Computed values

LAK predicts that bct Sn (No. 139) (-1.2% biaxial strain in the (110) plane) has a density of states within about 0.2 eV of the Fermi level of 0.532 states/eV per atom, a mean Fermi velocity of 15.30 10⁵ m/s and a mean in-plane stress, positive in tension of -0.370 GPa.
vdW-DF gives 1T-FeCl2 (P-3m1) (on the lattice of FeBr2) a density of states within about 0.2 eV of the Fermi level of 1.347 states/eV per atom, a mean Fermi velocity of 0.794 10⁵ m/s, a spin polarisation near the Fermi level of -100 % and a largest spin moment on one atom of 3.649 μB. In the lab, unstrained FeCl2 (hexagonal, R-3m) shows an ordered moment of 4.4 μB (for Fe, neutron diffraction).
PBEsol predicts that MoW2N3 (No. 71) has a density of states within about 0.2 eV of the Fermi level of 0.607 states/eV per atom.
PBE gives V3IrO6 (No. 160) (+1.5% biaxial strain in the (0001) plane) a density of states within about 0.2 eV of the Fermi level of 0.662 states/eV per atom, an energy relative to the unstrained cell of 5.292 meV/atom and a mean in-plane stress, positive in tension of 2.739 GPa.
optB88-vdW predicts that ZrHfGe2Si2 (C2) (on the lattice of ZrTiGe2Si2) has a density of states within about 0.2 eV of the Fermi level of 0.315 states/eV per atom.
PBE gives BiHg2Br (No. 166) (at 2 GPa) a density of states within about 0.2 eV of the Fermi level of 0.465 states/eV per atom and a mean Fermi velocity of 6.103 10⁵ m/s.
PBE+D3(BJ) predicts that BiZn2Br (No. 156) has a density of states within about 0.2 eV of the Fermi level of 0.180 states/eV per atom and a mean Fermi velocity of 4.234 10⁵ m/s.
r²SCAN predicts that NiTi austenite has a density of states within about 0.2 eV of the Fermi level of 1.268 states/eV per atom and a mean Fermi velocity of 3.578 10⁵ m/s.